Simulation summary

- Sc4AuGa3 in P4/mmm, tetragonal, (110) facet, 9.4 Å film: HSE06 electronic density of states near the Fermi level (within about 0.2 eV) 0.547 states/eV per atom
- TiV2WN2 in Imm2, orthorhombic, (010) facet, 6.3 Å film: MACE-MPA-0 (machine-learned potential) γ_surf 1.9 J m⁻²
- GeSi5 in P2/c, monoclinic, Ge_{Si}⁰ center (site 1 of 3), 48-atom cell, Ge-rich: PET-OMat-S (machine-learned potential) E_form 0.0 eV
- Mg4Sc5Al in P4/mmm, tetragonal, (110) facet, 7.4 Å film: r2SCAN γ_surf 1.2 J m⁻²
- InGaWO6 in P-421m, tetragonal: HSE06 calculated widest gap in the density of states around E_F 3.030 eV, calculated gap between the highest occupied and lowest unoccupied levels 3.030 eV
- YMn2Si2 in I4/mmm, Ga substituting for Si, 5.56% Ga: MS1 electronic density of states near the Fermi level (within about 0.4 eV) 0.486 states/eV per atom, electron spin polarization in an energy window around E_F -29.51 %, total magnetization of the cell 35.97 μB, largest local magnetic moment (spin contribution) 2.326 μB
- L12 scandium trialuminide in Pm-3m, cubic, V_{Al}⁰ center, 32-atom cell: WC electronic density of states near the Fermi level (within about 0.4 eV) 0.358 states/eV per atom
- K3HWOS4 in Pmn21, orthorhombic, I_{S} center (site 2 of 3), 1 in 16: r2SCAN (remark: doubtful: two programs disagree under PBEsol) largest local magnetic moment (spin contribution) 0.288 μB